| compound | symmetry | theory | formation energy from the elements [eV/atom] |
|---|---|---|---|
| Be2C2Si | P42/nmc, No. 137 | r²SCAN+rVV10 | -0.1 |
| La2Co3Si5 | Ibam | DFT-r2SCAN | -0.6 |